At the r2SCAN+rVV10 level, hexagonal SrAg5(10-10) on top of orthorhombic Sr3P4(010) shows a minimum distance across the interface d_min of 2.51 Å and an interfacial dipole of 1.43 eV.
At the r2SCAN+rVV10 level, the rhodium(001)/lanthanum indate (100) interface shows an interfacial separation of 1.51 Å.